| Compound | Space group | System | Theory | net magnetization [μB/atom] | experiment |
|---|---|---|---|---|---|
| tetragonal AlCCoFe₂ | P4/mmm | at 6 GPa | DFT-r2SCAN | 1.01 | - |
| monoclinic Fe₅Pt₂ | C2/m | - | TM | 2.04 | - |
| hexagonal CoFe₂Pd | P6̄m2 | on the lattice of Fe2CoNi | DFT-r2SCAN | 1.84 | - |
| monoclinic Fe₂Ni₃Pt₅ | C2/m | - | DFT-PBEsol | 0.97 | - |
| cubic Pd₃V | Pm3̄m | +0.5% biaxial strain in the (001) plane | AM05 | 0.31 | - |
| monoclinic Au₃Co₃Fe | Cm | +1.5% uniaxial strain along [100] | DFT-PBEsol | 1.12 | - |
| CsTlRuBr6 | P42/mmc | - | DFT-HSE06 | 0.22 | - |
| Rb2CoF4 | I4/mmm | +1% uniaxial strain along [110] | DFT-HSE06 | 0.43 | - |
| rhombohedral FeLaO₃ | - | - | DFT-r2SCAN | 0.99 | FeLaO3 (orthorhombic perovskite, Pnma): saturation moment per atom = 0.0088 μB (single crystal, in a saturating field, weak ferromagnetic moment of canted antiferromagnet, bulk) |
| tetragonal FePPdPt₄ | P4/mmm | - | DFT (LDA) | 0.00 | - |
| cubic HfV | Pm3̄m | spins up-up-down-down | WC | 0.00 | - |
| cubic AsFeMn₂ | F4̄3m | +1% uniaxial strain along [111], other dimensions held | DFT-PBEsol | 0.75 | - |